Computed values

We ran r2SCAN+SOC on CsKB8O12F2 [P321, No. 150] and found that its SOC-induced valence-band spin splitting is 0.00 meV and its spin-orbit-induced spin splitting in the conduction band is 0.00 meV.